{"compound": "BiRhF6", "space_group": "R-3", "method": "PBEsol+DMFT", "largest screened d-shell local moment in the paramagnetic phase [μB]": 0.000, "largest instantaneous d-shell magnetic moment [μB]": 0.794}